HfFe4Pd [F-43m] | r²SCAN | site moments (Hf): -0.46 μB | site moments (Fe): 2.64 μB | site moments (Pd): 0.28 μB
HfIrPd2 [P4/mmm] | r²SCAN | interband ε2 (3 eV): 33 | interband ε2 (5 eV): 11
CaAg3Al3 [P21/m] | r²SCAN | permittivity at 633 nm (ε1): -6.4 | permittivity at 633 nm (ε2): 28
Mn4NiAuN2 [P-6m2] | r²SCAN | quadrupole coupling size (N): 0.477 MHz | highest NQR line (N): 0.393 MHz